r²SCAN with HSE06 band edges gives P on O's site in ZnInGaO4 (R3m) (on the 3a site with 3 Ga neighbours at a mean 1.91 Å) (remark: a lower state may be missing; a further charge may be stable; a charge may not be stable; this method missed its lab check) a lowest stable charge state of -1 e. optB88-vdW//r²SCAN+rVV10 gives the reaction O-H* + Hf(OiPr)4 → O-Hf(OiPr)3* + iPrOH (Hf(OiPr)4 = tetraisopropoxohafnium) at a full inhibitor layer of acetic acid (bound by AcOH + OH* → C2H3O2* + H2O; 3.4 per nm²) on amorphous SiO2 with 4.1 OH/nm² (1.45 nm² of surface per supercell) (remark: not checked against measurements; one patch of a glass that a learned potential made; the separated products may be too high; the slab has a lower form) a ΔE_r for non-interacting reactants going to non-interacting products of -0.89 eV.